{"compound": "Co8NbTa2W", "space_group": "P3m1", "system": "point defect V_{Ta}^{0} (next to 12 Co, 3 Ta and 1 W), 36-atom cell, from the pure elements", "method": "GGA-PBEsol", "formation energy [eV]": 3.14}
{"compound": "SrIrGe3", "space_group": "I4mm", "method": "SG4", "remark": "doubtful: it includes the strain energy of another functional's geometry", "formation energy [eV/atom]": -0.60}
{"compound": "Cs2F5MoO", "space_group": "I4mm", "method": "HSE06", "formation energy [eV/atom]": -2.78}
{"compound": "Fe2Ir", "space_group": "C2/m", "method": "SevenNet-0 (machine-learned potential)", "remark": "doubtful: it relaxed to a cell whose proportions differ from the given one's by over 8%", "volume [Å³/atom]": 11.8}
{"compound": "Al4CuNi2", "space_group": "R-3m", "system": "(11-20) facet, 6.1 Å film", "method": "HSE06", "work function [eV]": 4.71}
{"compound": "AgAuLa4Li2O4Se4", "space_group": "I-42m", "method": "B1WC", "remark": "doubtful: it includes the strain energy of another functional's geometry", "energy of mixing from LiLa2AgO2Se2 and LiLa2AuO2Se2 in the P-4m2 structure [meV/atom]": -0.250}
{"compound": "Sr2Ca2S3O", "space_group": "Imm2", "method": "HSE06", "remark": "doubtful: the cell and its end members may not have kept one structure", "energy of mixing from SrCaO2 and SrCaS2 in the I41/amd structure [meV/atom]": 114.6}
{"compound": "Ti2Pt2InBi", "space_group": "I-42d", "system": "(110) surface, 4.4 Å film", "method": "HSE06", "electron affinity [eV]": 3.94}